Computed values

Compound; Symmetry; System; Method; Result
Ta2SnTe4; Imm2; -; SOGGA; electronic DOS in a window of about ±0.2 eV centered on the Fermi energy 0.219 states/eV per atom
LiMoPO; Pmma; -; r²SCAN; electronic DOS in a window of about ±0.2 eV centered on the Fermi energy 0.586 states/eV per atom
tetragonal yttrium disilicide; -; (110) in-plane biaxial strain of -0.5%; DFT-LDA; "electronic DOS in a window of about ±0.2 eV centered on the Fermi energy 0.396 states/eV per atom; strain-induced change in total energy 0.613 meV per atom; average in-plane normal stress (+ tensile, − compressive) -1.014 GPa"
Ta3Ni4; I4/mmm; (110) in-plane biaxial strain of +1.6%; OFR2; electronic DOS in a window of about ±0.2 eV centered on the Fermi energy 0.503 states/eV per atom